one H2S molecule on a free-standing h-BN monolayer with a pore of four hexagons fused like pyrene (16 atoms removed), each of the 10 pore-edge atoms saturated by one H (physisorption site on the upper side (defect sides inequivalent after relaxation)) was studied in r2SCAN+rVV10, where its max. S–H bond length in the guest molecule equals 1.342 Å, its maximum atomic displacement in the sheet equals 0.42 Å and its net spin magnetisation equals 0.00 Bohr magnetons.